Calculated properties

| Crystal | System | Theory | Remark | Quadrupole coupling C_Q of ⁷¹Ga [MHz] | Field-gradient asymmetry η |
|---|---|---|---|---|---|
| amorphous InGaZnO4 | Ga atom (bonded to 5 O; to 4 O without the defect; 2.82 Å from the defect) at an O vacancy holding two H (charge +2; as one H on metal and a hydroxyl; the missing O was bonded to 2 In, 1 Ga and 1 Zn; nearest metals Ga at 2.0 Å, In at 2.2 Å, Zn at 2.5 Å, In at 2.5 Å and Zn at 3.2 Å) | DFT (r2SCAN) | such values missed their lab check; a learned potential made the glass | 20.9 | 0.54 |